Calculated properties

Task: estimate the DFT-r2SCAN result for tetragonal Y2RhAu [P4/mmm, No. 123].
Answer: ratio of absorption cross-section to particle volume for a small sphere suspended in water at wavelengths of 400 to 700 nm 28 μm²/μm³ and ratio of absorption cross-section to particle volume for a small sphere suspended in water at wavelengths of 700 to 1350 nm 7.4 μm²/μm³

Q: What does DFT-r2SCAN give for hexagonal Cu5In [P-62m, No. 189]?
A: The ratio of absorption cross-section to particle volume for a small sphere suspended in water at wavelengths of 400 to 700 nm is 28 μm²/μm³ and the ratio of absorption cross-section to particle volume for a small sphere suspended in water at wavelengths of 700 to 1350 nm is 1.5 μm²/μm³.

Q: What does DFT-r2SCAN give for hexagonal Ti4SnC2Sb [P-6m2, No. 187]?
A: The ratio of absorption cross-section to particle volume for a small sphere suspended in water at wavelengths of 400 to 700 nm is 15 μm²/μm³ and the ratio of absorption cross-section to particle volume for a small sphere suspended in water at wavelengths of 700 to 1350 nm is 6.2 μm²/μm³.

Q: What does DFT-r2SCAN give for CrCoAl5 [P4/mmm]?
A: The ratio of absorption cross-section to particle volume for a small sphere suspended in water at wavelengths of 400 to 700 nm is 13 μm²/μm³ and the ratio of absorption cross-section to particle volume for a small sphere suspended in water at wavelengths of 700 to 1350 nm is 6.0 μm²/μm³.

Q: What does DFT-r2SCAN give for Sc12Ni5In [Immm]?
A: The ratio of absorption cross-section to particle volume for a small sphere suspended in water at wavelengths of 400 to 700 nm is 18 μm²/μm³ and the ratio of absorption cross-section to particle volume for a small sphere suspended in water at wavelengths of 700 to 1350 nm is 5.1 μm²/μm³.

Task: estimate the DFT-r2SCAN result for TiCoIrGe [I-4m2].
Answer: ratio of absorption cross-section to particle volume for a small sphere suspended in water at wavelengths of 400 to 700 nm 8.3 μm²/μm³ and ratio of absorption cross-section to particle volume for a small sphere suspended in water at wavelengths of 700 to 1350 nm 2.7 μm²/μm³

Q: What does DFT-r2SCAN give for MgZnAl2 [I-4m2]?
A: The ratio of absorption cross-section to particle volume for a small sphere suspended in water at wavelengths of 400 to 700 nm is 4.3 μm²/μm³ and the ratio of absorption cross-section to particle volume for a small sphere suspended in water at wavelengths of 700 to 1350 nm is 1.7 μm²/μm³.

Q: What does DFT-r2SCAN give for trigonal Ag4ZnIn7 [P-3m1, No. 164]?
A: The ratio of absorption cross-section to particle volume for a small sphere suspended in water at wavelengths of 400 to 700 nm is 6.3 μm²/μm³ and the ratio of absorption cross-section to particle volume for a small sphere suspended in water at wavelengths of 700 to 1350 nm is 1.9 μm²/μm³.